Simulation summary

[DFT (r2SCAN)] Cd₅OS₄ (I4̄m2): G-modulus = 16 GPa, modulus of elasticity = 45 GPa